DFT results

Compound & Symmetry & Functional & Remark & Excess enthalpy over a mechanical mixture of I4̄ Li₂ZnSiS₄ and I4̄ Li₂ZnGeS₄ [meV/atom] \\
\hline
Li4Zn2SiGeS8 & C2 & DFT-HSE06 & doubtful: it includes the strain energy of another functional's geometry & 0.598 \\